added Ru atom in a-Sc₂O₃, averaged over the lowest-energy site in each cell | DD-PBE0 on r2SCAN geometries (remark: not checked against measurements; a learned potential made the glass) | transition level (4+/3+) above Ev: 2.09 eV | triple donor level (3+/2+) above Ev: 2.88 eV | double donor level (2+/1+) above Ev: 3.37 eV | donor level (1+/0) above Ev: 3.91 eV | acceptor level (0/1-) above Ev: 4.61 eV